Within r2SCAN+U, inverse spinel NiMn₂O₄ (P4₁22) is found to have a density of 5.21 g/cm³ and an energy above competing phases of -10 meV/atom. orthorhombic AcHO (Pnma) was studied in DFT (r2SCAN), where its density equals 8.14 g/cm³, its energy above competing phases equals -64 meV/atom and its cohesive energy equals 5.26 eV/atom. rhombohedral InSiTe₃ (0001) (R-3) was studied in r2SCAN+rVV10, where its surface energy equals 0.1 J/m². cubic Cu₃Ge (copper germanide) (Fm-3m) was studied in DFT (r2SCAN), where its calculated band gap equals 0.0 eV. rhombohedral NaAg₃NiPdO₆ (R3c) (temperature: 600, bands: hse06, carriers: electrons, doping: 19) was studied in AMSET without the carriers' screening of phonons (r2SCAN's bands fitted to HSE06's, with spin-orbit coupling), where its mobility of electrons at 600 K by AMSET equals 30 cm²/(V s), its mobility of electrons at 600 K by AMSET along the second-best axis equals 43 cm²/(V s), its share of polar phonons in the pure crystal's scattering of electrons at 600 K equals 80 %, its rate at which polar phonons scatter electrons in the pure crystal at 600 K equals 42.0 per ps, its mobility with 10¹⁹ electrons per cm³ at 600 K by AMSET equals 23 cm²/(V s) and its conductivity with 10¹⁹ electrons per cm³ at 600 K by AMSET equals 37 S/cm. Within r2SCAN+rVV10, monoclinic SrSnSe₂ (strontium tin selenide) (C2/c) is found to have a net moment of 0.0 μB per atom. rock-salt InN was studied in DFT (r2SCAN), where its energy of formation equals 0.1 eV per atom. In experiments on InN (wurtzite, P63mc), the formation enthalpy is -4.6 kcal/mol, or -0.0997 eV/atom (298 K). Within r2SCANh, rhombohedral MnW₆O₁₂ (manganese tungsten oxide) (R-3) is found to have a net moment of 0.0 μB per atom. Within r2SCAN+rVV10, β-SnS (Cmcm) is found to have a net moment of 0.0 μB per atom. Within r2SCAN+D4, trigonal Hg₃O(NO₃)N (P3m1) is found to have a net moment of 0.0 μB per atom. tetragonal Ni₅SbAs (P4/mmm) was studied in r2SCAN, with independent particles, where its film's extinction coefficient k at 365 nm equals 2.22 and its film's refractive index n at 365 nm equals 2.20. Within r2SCAN, Reuss's bound at 300 K, cubic Hf-Ta-Ni compound Hf₃TaNi₂ (Fd-3m) is found to have a Reuss bulk modulus at 300 K by r2SCAN of 153.2 GPa. hexagonal CsHo₂Te₃ (cesium holmium telluride) (P6₃/mmc) was studied in DFT (r2SCAN), where its bulk modulus equals 38 GPa. tetragonal Tl₂BaSnTe₄ (thallium barium tin telluride) (I-42m) was studied in r2SCAN+rVV10, where its energy of formation equals -0.8 eV per atom. Within hybrid DFT (HSE06), hexagonal NaNbO₂ (sodium niobium oxide) (P6₃/mmc) is found to have a calculated least direct gap of 2.42 eV. Within r2SCAN, with independent particles, tetragonal Ta₂W₃Si₁₀ (tantalum tungsten silicide) (I4/mmm) (gap: HSE06, wavelength: 365, period: 100, width: 30, height: 150) is found to have a film's refractive index n at 365 nm of 4.07 and a film's extinction coefficient k at 365 nm of 2.48.